Computed values

When a Cr interstitial defect in 2H-molybdenum ditelluride is calculated with r2SCAN+rVV10, the shortest Cr–Mo separation, defect charge +1 is 2.37 Å and the shortest Cr–Mo separation, defect charge -1 is 2.40 Å.